DFT results

Cr4OF11 (space group P1) | r²SCAN+U | hole effective mass at 17 degrees from the crystallographic a direction 26 m_0 | hole mass 2° off the (010) normal 35 m_0
CrPd2Pt5 (space group I4/mmm) | r2SCAN meta-GGA | mean Cr Bader volume 9.2 Å³ | mean Pd Bader volume 14.3 Å³ | mean Pt Bader volume 16.4 Å³